1. Ga$_3$RhSc$_3$Si$_2$ (space group P31m): r2SCAN meta-GGA near-Fermi-level density of states (DOS, window half-width ≈ 0.4 eV) 0.308 states/eV per atom